a-SiO2 with an OH site density of 4.1 sites/nm², reaction C5H13O3Si* + H* → C5H14O3Si at a full inhibitor layer of trimethoxy(propyl)silane (bound by Si(nPr)(OMe)3 + H* → SiC5H13O2* + CH4O; 2.8 per nm²), 1.45 nm² surface unit cell / r2SCAN+rVV10 (remark: one patch of a glass that a learned potential made; the slab has a lower form) / Bader charge of the reacting Si atom at the transition state 3.33 e / Bader charge of the reacting H atom at the transition state 0.64 e
a-Si3N4 with 4.3 NH2/nm² and 4.3 NH/nm², reaction MoCl5 → MoCl5* (in which the surface's Si-N bond parts), 1.16 nm² surface unit cell / r2SCAN+rVV10 (remark: one patch of a glass that a learned potential made; the slab has a lower form) / Bader charge of the reacting Si atom at the transition state 3.08 e / Bader charge of the reacting N atom at the transition state -1.67 e / Bader charge of the reacting Mo atom at the transition state 2.13 e / Bader charge of the reacting Cl atom at the transition state -0.68 e